[r²SCAN] MnAu5In(112) slab (space group Cm): adsorption energy of H by r2SCAN = 0.02 eV, adsorption energy of CO by r2SCAN = -0.64 eV, adsorption energy of H less that of CO by r2SCAN = 0.67 eV